First-principles data

A substitutional Co impurity at the Pd site in AgPdSc (I4mm) (1 in 9) was studied in BEEF-vdW, where its mean density of states in a window of roughly ±0.4 eV centred on EF equals 0.598 states/eV per atom, its spin polarization around the Fermi energy equals -8.42 %, its total magnetization of the cell equals 1.348 Bohr magnetons and its largest on-site spin moment equals 1.444 Bohr magnetons.